DFT results

[r²SCAN] cubic ThO2 (thorium dioxide) [Fm-3m], shear strain of +3.6% between the [001] and [110] directions: nearest-neighbor distance averaged over all atoms = 2.392 Å, minimum first-shell distance around O = 2.392 Å, longest center-to-vertex distance in the O coordination polyhedron = 2.461 Å
[GGA-PBEsol] orthorhombic NaThCuS3 [Cmcm]: mean atomic volume = 21.9 A^3/atom